Ti$_4$HgGaN$_2$ in P-6m2; r2SCAN; CIELAB lightness: 78; CIELAB red-green coordinate a*: -2; b* value: 3; CIELAB chroma: 4
BaZn6Ga12 in R-3m; r2SCAN; bare plasma frequency ω$_{pl}$: 5.17 eV; v$_F$,rms: 7.77 ×10⁵ m/s; bulk resistivity × electron mean free path: 15.2 ×10⁻¹⁶ Ω m²; lowest free-carrier plasma energy: 4.96 eV; ħω_p (max): 5.57 eV; product of resistivity and electron mean free path along the most favourable axis: 13.6 ×10⁻¹⁶ Ω m²